{"compound": "Cu2MoBr6", "space_group": "R-3", "method": "r²SCAN+rVV10", "remark": "doubtful: the run may have ended in a false, metastable or unconverged electronic or spin state", "softest optical mode frequency at q = 0 (negative if unstable) [cm-1]": -166.4}
{"compound": "Ti6Al3CN2", "space_group": "C2/m", "system": "on the lattice of Hf6Al3CN2", "method": "PET-OMAD-S (machine-learned potential)", "softest optical mode frequency at q = 0 (negative if unstable) [cm-1]": 127.4}
{"compound": "ZnY₂ScC", "space_group": "P4/mmm", "method": "DFT (PBEsol)", "softest optical mode frequency at q = 0 (negative if unstable) [cm-1]": 80.16}
{"compound": "CaLaS₂F", "space_group": "P4/nmm", "method": "DFT (PBEsol)", "softest optical mode frequency at q = 0 (negative if unstable) [cm-1]": -35.88}
{"compound": "HfV₂Rh₉", "space_group": "P3̄m1", "system": "(0001) biaxial strain, ε = +1.6%", "method": "DFT (PBEsol)", "softest optical mode frequency at q = 0 (negative if unstable) [cm-1]": 81.39}
{"compound": "ScAgF₄", "space_group": "P4/mmm", "method": "DFT (PBEsol)", "softest optical mode frequency at q = 0 (negative if unstable) [cm-1]": 71.05, "⟨ε∞⟩": 3.150, "static refractive index n(0) averaged over directions": 1.775, "optical birefringence (extraordinary minus ordinary)": 0.024}
{"compound": "ScIn2N3", "space_group": "Imm2", "method": "DFT (PBEsol)", "softest optical mode frequency at q = 0 (negative if unstable) [cm-1]": 105.0}
{"compound": "AgScGeO4", "space_group": "I-4", "system": "on the lattice of AgAlGeO4", "method": "DFT (PBEsol)", "softest optical mode frequency at q = 0 (negative if unstable) [cm-1]": 45.12, "⟨ε∞⟩": 3.838, "static refractive index n(0) averaged over directions": 1.959, "optical birefringence (extraordinary minus ordinary)": -0.054}
{"compound": "CeSH", "space_group": "P6₃/mmc", "method": "PET-OMat-S (machine-learned potential)", "softest optical mode frequency at q = 0 (negative if unstable) [cm-1]": 93.31}
{"compound": "CsSe", "space_group": "P6̄m2", "method": "DFT (PBEsol)", "softest optical mode frequency at q = 0 (negative if unstable) [cm-1]": 51.39}
{"compound": "AgInTe₂ (silver indium telluride)", "space_group": "R3m", "method": "MACE-MPA-0 (machine-learned potential)", "softest optical mode frequency at q = 0 (negative if unstable) [cm-1]": 23.49}
{"compound": "A15 V₃Ir", "space_group": "Pm3̄n", "system": "+3% [001] uniaxial strain", "method": "r2SCAN meta-GGA", "softest optical mode frequency at q = 0 (negative if unstable) [cm-1]": 131.5}
{"compound": "SrHfN₂", "space_group": "R3̄m", "system": "at the lattice parameters of CaHfN₂", "method": "DFT (PBEsol)", "softest optical mode frequency at q = 0 (negative if unstable) [cm-1]": 136.2}
{"compound": "ordered SrGa₁.₅Al₂.₅", "space_group": "P4̄m2", "method": "PET-MAD-S 1.6 (machine-learned potential)", "softest optical mode frequency at q = 0 (negative if unstable) [cm-1]": 48.17}
{"compound": "ordered AlP₀.₄As₀.₆", "space_group": "I4̄m2", "method": "DFT (PBEsol)", "softest optical mode frequency at q = 0 (negative if unstable) [cm-1]": 74.43, "⟨ε∞⟩": 9.009, "static refractive index n(0) averaged over directions": 3.002}
{"compound": "Pt₂CuAl", "space_group": "P4/mmm", "method": "HSE06 hybrid DFT", "softest optical mode frequency at q = 0 (negative if unstable) [cm-1]": 103.3}